Q: What does ωB97X-D3(BJ) give for gaseous Cr(CO)4(PMe3) (name: tetracarbonyl(trimethylphosphine)chromium)?
A: The largest ∠C–Cr–P is 178 °.